Computed values

Y<sub>2</sub>Ru<sub>4</sub>Ge<sub>2</sub>AsP in Amm2, No. 38 by r²SCAN → formation energy per atom -0.9 eV/atom
Ta<sub>4</sub>CoP in I422, No. 97 by PBEsol → formation energy per atom -0.6 eV/atom
MgHgSn<sub>2</sub>As<sub>2</sub>P<sub>2</sub> in C2, No. 5 by SCAN (remark: doubtful: it includes the strain energy of another functional's geometry) → formation energy per atom -0.2 eV/atom
Ca<sub>4</sub>Au<sub>2</sub>SbP in P2/m, No. 10 by PET-OMat-S (machine-learned potential) → formation energy per atom -0.9 eV/atom